r2SCAN0 run on Sr16AuZr7O32 in P-1 (remark: the magnetic order is undecided) finished: net spin moment = 0.0 μB per atom
HSE06 run on TiMo3Te8 in P-3m1 finished: computed band gap = 0.0 eV
PBEsol run on betaII-Li3VO4 finished: bulk modulus = 66 GPa
r2SCAN+U run on K3Mn2Si2O8 in P-4 finished: bulk modulus = 52 GPa
HSE06 run on ZnGaPS in Pmn21 finished: computed band gap = 2.6 eV
r2SCAN+U run on Ni16CoSi7O32 in Cm finished: formation energy = -1.9 eV/atom
r2SCAN run on MoIr2 in Cmcm finished: average volume per atom = 15 Å³/atom
r2SCAN run on NaDyO2 in R-3m finished: ρ = 6.58 g cm⁻³, decomposition energy (negative if stable) = 11 meV per atom
r2SCAN run on Ba2Zn(BO3)2 in C2/m finished: computed band gap = 4.5 eV
HSE06 run on SrB5C2N2H3 in Cmc21 finished: formation energy = -0.6 eV/atom
HSE06 run on GaCl3 in P21/c finished: computed direct band gap = 5.41 eV
r2SCAN run on Ca12Al14O33 in I-4 finished: bulk modulus = 105 GPa
r2SCAN run on GaAs2O6 in P63 finished: bulk modulus = 56 GPa
r2SCAN run on Sr2GaTaO6 in I4/m, (211) surface (remark: may be polar) finished: surface energy per unit area = 1.9 J m⁻²
r2SCAN+rVV10 run on GeNb4S8 in P63/mmc finished: ρ = 4.50 g cm⁻³, cohesive energy (E_coh) = 5.45 eV/atom, DOS at E_F = 0.368 per eV per atom [measured: GeNb4S8 (6H-NbS2 sublattice, hexagonal): density 4.87 g/cm³ (calculated from lattice parameters, X-ray)]
r2SCANh run on Hf5Zr15O37S in P1, point defect V_Zr⁰, Zr-rich regime finished: formation energy E_f = 0.7 eV